Within GGA-PBEsol, orthorhombic AgO2Pd in Pmmm, No. 47 (biaxial ε∥ = -2%, (001) plane) (remark: without LO-TO splitting) is found to have a highest Γ-point phonon frequency of 546 cm^-1. rhombohedral Al3As2B2P3 in R3m, No. 160 (+1.5% biaxial (0001) strain at constant perpendicular cell length) was studied in r²SCAN (remark: without LO-TO splitting), where its highest Γ-point phonon frequency equals 735 cm^-1.